Calculated properties

With PET-OMAD-S (machine-learned potential), we obtain for a 2D sheet of ScSbSeSTe (under an in-plane biaxial strain of -1%) an energy relative to the unstrained cell of 1.542 meV/atom and a mean in-plane stress, positive in tension of -0.927 N/m.
With MS2, we obtain for CdSnZnO3 (P4mm) a density of states within about 0.4 eV of the Fermi level of 0.112 states/eV per atom.
With LDA, we obtain for Sb2Te3 (C2/c) (remark: doubtful: it includes the strain energy of another functional's geometry) an energy relative to the C2/m structure of 58.71 meV/atom.
With PET-OMat-S (machine-learned potential), we obtain for FeCo5 (P2/m) (+3.6% shear, axes [010] and [001]) an energy relative to the unstrained cell of 3.145 meV/atom and a shear stress of 2.496 GPa.